First-principles data

With r2SCAN meta-GGA, we obtain for H diffusion along the coincidence interface of Ru(0001) with β-Si3N4(0001) (periodic interface cell with 25:3 surface cells, 30° between the lattices, Si3N4 strain 2.6% × 2.6%) (remark: this method missed its lab check; an idealized interface) an energy of the substitutional H above the most stable state of H there of 1.34 eV and an energy of the interstitial H above the most stable state of H there of 0.00 eV.